Calculated properties

formula  system  method  remark  result
reaction Al(CH3CH(CH2)CH3)3Br* → Al(CH3CH(CH2)CH3)2Br* + CH3CH(CH2)CH3* on Al-terminated γ-TiAl(110)  -  rev-vdW-DF2  this method puts whole depositions too far uphill  reaction energy (each species adsorbed separately) -0.32 eV
gaseous InMe2Ph  name: dimethyl(phenyl)indium  binary-encounter-Bethe (BEB) theory on Hartree-Fock orbitals with an ωB97M-V threshold  not checked against measurements  total electron-impact ionization cross section at 10 eV 0.451 Å²; total electron-impact ionization cross section at 12 eV 1.76 Å²; total electron-impact ionization cross section at 15 eV 3.94 Å²; total electron-impact ionization cross section at 20 eV 8.81 Å²; total electron-impact ionization cross section at 30 eV 15.7 Å²; total electron-impact ionization cross section at 50 eV 21.5 Å²